{"compound": "cubic Ba2SrUO6", "space_group": "Fm-3m", "method": "HSE", "theoretical Eg [eV]": 4.23}
{"compound": "monoclinic Rb2Pu2TiS6", "space_group": "C2/m", "method": "HSE", "theoretical Eg [eV]": 1.07}